PBEsol run on Fe6SiSnGe in P-6, #174 finished: density = 8.106 g/cc, mean NN distance = 2.381 Å, a-axis length = 6.549 Å, unit-cell edge length c = 3.058 Å, Ge–neighbour distance averaged over the 9 closest atoms = 2.452 Å, Sn–neighbour distance averaged over the 9 closest atoms = 2.617 Å